{"compound": "ReRu₂Sb", "space_group": "I4/mmm, No. 139", "method": "hybrid DFT (HSE06)", "computed band gap [eV]": 0.00}
{"compound": "GePdTi", "space_group": "F4̄3m, No. 216", "method": "SevenNet-0 (machine-learned potential)", "formation energy [eV per atom]": -0.66}
{"compound": "Zn3CdHg2S6", "space_group": "P1", "method": "PBEsol0", "computed band gap [eV]": 2.62}
{"compound": "In2CrO6", "space_group": "I-42m", "method": "DFT (PBEsol)", "elastic constant C13 [GPa]": 109.8, "elastic constant C33 [GPa]": 229.0, "elastic constant C44 [GPa]": 36.10, "Poisson's ratio (Hill average)": 0.356, "longitudinal speed of sound in a polycrystal [km/s]": 6.085, "transverse speed of sound in a polycrystal [km/s]": 2.873}
{"compound": "Au₃InSb₂", "space_group": "Cmcm, No. 63", "system": "-1% uniaxial strain along [100]", "method": "DFT (r2SCAN)", "lattice constant a [Å]": 13.05, "lattice constant b [Å]": 7.650, "lattice constant c [Å]": 5.591, "density [g/cm³]": 11.30, "mean distance to the nearest neighbour [Å]": 2.833, "shortest distance from In to its first shell of neighbours [Å]": 2.878}
{"compound": "Al₅Co₄Ta", "space_group": "P4/mmm, No. 123", "system": "+1% biaxial strain in the (001) plane, other dimensions held", "method": "MACE-MPA-0 (machine-learned potential)", "energy relative to the unstrained cell [meV/atom]": 3.299, "mean in-plane stress, positive in tension [GPa]": 4.110}
{"compound": "Bi2Si3O9", "space_group": "P63/m", "system": "at 6 GPa", "method": "DFT (r2SCAN)", "electron effective mass [electron masses]": 1.02}
{"compound": "Co4LiGaGe2", "space_group": "P4/mmm", "method": "DFT (r2SCAN)", "volume [Å³ per atom]": 11.1}
{"compound": "C₁₄H₈O₂", "space_group": "P2₁/c, No. 14", "system": "at 0.5 GPa", "method": "rVV10", "electron effective mass [electron masses]": 2.56}
{"compound": "Nb₃PtRu₄", "space_group": "I4/mmm, No. 139", "method": "DFT (PBEsol)", "bulk modulus [GPa]": 261}
{"compound": "Al₄Ni₂Ru", "space_group": "R3m, No. 160", "method": "DFT (PBEsol)", "volume [Å³ per atom]": 13.4}
{"compound": "CSe₂", "space_group": "P4₂/mnm, No. 136", "system": "at 0.5 GPa", "method": "rVV10", "volume [Å³ per atom]": 27.8}
{"compound": "IrMo₃PtRu", "space_group": "Amm2, No. 38", "system": "at 4 GPa", "method": "DFT (r2SCAN)", "volume [Å³ per atom]": 14.7}
{"compound": "Bi2WO6", "space_group": "Aea2", "method": "DFT (PBEsol)", "hole mass (harmonic mean over directions) [m_e]": 4.227}
{"compound": "CdO₅RhSr₂", "space_group": "Immm, No. 71", "system": "-0.75% biaxial strain in the (001) plane", "method": "DFT (PBEsol)", "computed band gap [eV]": 0.00}
{"compound": "La2Zn5Ga3", "space_group": "P-4m2", "method": "PET-OMat-S (machine-learned potential)", "volume [Å³ per atom]": 20.0}